Calculated properties

Within optB86b-vdW, Cs₃STeTl in Pmn2₁ is found to have an energy of formation of -0.95 eV per atom. Within r²SCANh, LuHfSbO6 in P321 is found to have an energy of formation of -3.01 eV per atom.